Calculated properties

Ni-terminated δ-Ni2Si(100) (axes b < a < c) precovered with 15.3 Si per nm² with adsorbed atomic I, surface cell area 1.05 nm²; rev-vdW-DF2; shortest bond from adsorbate I to surface Si: 2.57 Å